Crystal; Symmetry; Method; Result
Ir4Fe; I4/m; DFT-r2SCAN; "density of states at the Fermi level with spin-orbit coupling 0.75 per eV per atom; E_coh with spin-orbit coupling 6.11 eV atom⁻¹"
PbH3SBr3; Cm; r²SCAN+rVV10; "in-plane electron effective mass 0.58 m₀; DOS effective mass m_d* of the conduction band 1.2 m₀; 300 K effective density of conduction-band states N_C 3.4e+19 cm⁻³; energy separation between the two lowest conduction bands 0.09 eV; effective hole mass 0.89 m₀; in-plane hole mass 0.77 m₀"
ScVO4; C2/m; DFT-r2SCAN; "occupation n_3d per Sc atom 1.2; occupied Sc 3d band centre relative to the VBM -2.74 eV; occupation n_3d per V atom 2.9; occupied V 3d band centre relative to the VBM -3.33 eV; occupation n_2p per O atom 4.8; occupied O 2p band centre relative to the VBM -2.20 eV"
Pt6Ba2GeB; R-3m; DFT-r2SCAN; "shear modulus 28.1 GPa; E 78.6 GPa; Poisson's ratio 0.40; ρ 13.1 g/cm^3; inverse volume compressibility 122 GPa; universal anisotropy 1.0"
PbZr3O8; I-42m; DFT-HSE06; theoretical band gap 3.59 eV
NbZrLaN3; P21/m; DFT-r2SCAN; "Drude plasma frequency 2.63 eV; Fermi velocity v_F (rms) 3.37 ×10⁵ m/s; ρ_0 × λ 24.9 ×10⁻¹⁶ Ω m²; lowest plasma frequency ω_p 1.78 eV; maximum plasma frequency 3.35 eV; product of bulk resistivity and mean free path (ρ_0λ) along the optimal axis 15.3 ×10⁻¹⁶ Ω m²"
PuCe3Ca4N8; R-3m; DFT-r2SCAN; "electron mass m* in the basal (ab) plane 34 m₀; effective mass of electrons along the crystallographic c axis 18 m₀"
CaYbPBr; R3m; r²SCAN+rVV10; "reflectivity (450 nm) 25 %; reflectivity (550 nm) 21 %; reflectivity (633 nm) 18 %; reflectivity (650 nm) 17 %"
Fe2YGeC; Cmcm; DFT-r2SCAN; magnetic moment per atom 0.00 μ_B/atom
Mg6Y2La; P6/mmm; DFT-r2SCAN; "unscreened intraband plasma energy 3.73 eV; lowest principal unscreened plasma frequency 3.09 eV; lowest bulk plasmon energy 11.51 eV; plasmonic figure of merit −ε′/ε″ at 633 nm 0.62; solar absorptance of an opaque sample 34 %; luminous transmittance T_lum for a 10 nm thin film 30 %"
Mo2Er5O12; C2; r²SCAN+U; "hole effective mass at 4° from the a axis 12 m₀; effective mass of holes in the b direction 44 m₀"
Mn2La2SrO7; I4mm; r²SCAN+U; density of states at the Fermi energy 0.065 per eV per atom